Q: What does TASK give for N on O's site near the interface of amorphous Al2O3 on ZnO(11-20) (d_int = 2.3 Å (in ZnO, from interface #1)) (remark: one site in one model; shallow levels aren't counted)?
A: The stable charge state q at EF = EV (ZnO) is 2 e and the equilibrium charge state with EF at the conduction band edge of ZnO is -1 e.